DFT results

hexagonal CScSeY (P6_3mc, #186)
functional: PET-OMat-S (machine-learned potential)
ΔH_f: -1.2 eV/atom